Simulation summary

compound; system; functional; closest Zn-Ru approach [Å]; Q_Bader of solute Zn [e]; additional expansion perpendicular to the boundary plane vs. the clean boundary [Å]
Zn at the (10-13)[1-210] symmetric tilt grain boundary in hcp Ru; substitutional at Ru site, 2.25 solute atoms/nm²; r²SCAN; 2.51; 0.30; 0.00